Calculated properties

When amorphous La57Ti43 oxide is calculated with r²SCAN+rVV10 (remark: a learned potential made the glass), the Cahill-Pohl minimum thermal conductivity at 300 K is 0.87 W/(m K), the Cahill-Pohl minimum thermal conductivity at high temperature is 0.96 W/(m K), the longitudinal speed of sound is 5.05 km/s and the transverse speed of sound is 2.57 km/s. We ran r²SCAN+rVV10 on amorphous silicon aluminum oxynitride (Al/(Si+Al) = 0.11, N/(N+O) = 0.85) (remark: a learned potential made the glass) and found that its mean Born charge (Al) is 2.78 e, its mean Born charge (N) is -2.43 e, its mean Born charge (O) is -2.05 e and its mean Born charge (Si) is 3.27 e. We ran r²SCAN+rVV10 on amorphous Al0.54Ba0.25Si0.16Sr0.05O1.43 (remark: a learned potential made the glass) and found that its Cahill-Pohl minimum thermal conductivity at 300 K is 0.88 W/(m K), its Cahill-Pohl minimum thermal conductivity at high temperature is 0.98 W/(m K), its longitudinal speed of sound is 5.09 km/s and its transverse speed of sound is 2.74 km/s. We ran r²SCAN+rVV10 on amorphous In0.5Si0.3W0.2O1.95 (remark: a learned potential made the glass) and found that its harmonic heat capacity (100 K) is 0.173 J/(g K), its harmonic heat capacity (150 K) is 0.250 J/(g K), its harmonic heat capacity (200 K) is 0.309 J/(g K), its harmonic heat capacity (250 K) is 0.354 J/(g K), its harmonic heat capacity (300 K) is 0.390 J/(g K) and its harmonic heat capacity (400 K) is 0.440 J/(g K). When amorphous Ge35Sb5Te60 is calculated with r²SCAN+rVV10 (remark: a learned potential made the glass), the density is 5.546 g/cm³, the Young's modulus is 22.833 GPa, the mean coordination is 2.802, the mean bond length is 2.737 Å and the formation energy is 0.047 eV/atom. We ran r²SCAN+rVV10 on amorphous Al0.32Ta0.07Te0.61O1.88 (remark: a learned potential made the glass; this method failed its lab check; its conductivities tend to be low) and found that its Allen-Feldman thermal conductivity (600 K) is 0.638 W/(m K). When amorphous As19Si18Se45Te18 is calculated with r²SCAN+rVV10 (remark: a learned potential made the glass), the density is 4.10 g/cm³. When amorphous Ge0.12As0.05Se0.83 is calculated with r2SCAN (remark: a learned potential made the glass), the static dielectric constant is 8.265.